Calculated properties

| crystal | symmetry | case | theory | remark | result |
|---|---|---|---|---|---|
| Si-I | - | substitutional Pt adjacent to O in an interstitial position, Cs-symmetric defect, net charge 0 | r²SCAN | - | mean bond length d_O–Si from the defect O to its 2 nearest Si atoms (64-atom host supercell, 1×1×1 k-mesh) 1.626 Å; net μ_spin 0 μ_B |
| amorphous InGaZnO₄ | - | Zn atom (bonded to 4 O and 1 H; to 3 O without the defect; 2.02 Å from the defect) at an O vacancy holding one H (charge +1; as H on metal; the missing O was bonded to 1 Ga and 2 Zn; nearest metals Zn at 1.9 Å, Zn at 2.1 Å, Ga at 2.1 Å, Zn at 2.8 Å and In at 3.3 Å) | r²SCAN | not checked against measurements; a learned potential made the glass; includes a lasting rearrangement of the glass; without the cell's charged background, about 0.2 eV higher per unit of positive charge; with the core hole its sign may differ | initial-state ΔBE(Zn 1s) vs. the Zn mean in the defect-free film 0.39 eV; initial-state chemical shift of the Zn 1s XPS binding energy from the same atom's defect-free value -0.43 eV |
| surface reaction CH₃NHCHC_ads → CH₂NHCHC_ads + H_ads on single-crystal Ni(111) | - | - | r²SCAN+rVV10//rev-vdW-DF2 | the same calculation in rev-vdW-DF2 missed its lab check | Ea from the adsorbed reactant 0.97 eV |
| gallium arsenide GaAs | F4̄3m, No. 216 | Cu_i at a (110) anti-phase boundary (APB), laterally displaced from the ideal structure, net charge +1 e (e > 0) | PBEsol on rescaled r²SCAN geometries (VASP) | not checked against measurements | segregation energy at the lowest-energy site in the fault (negative = bound) -0.060 eV |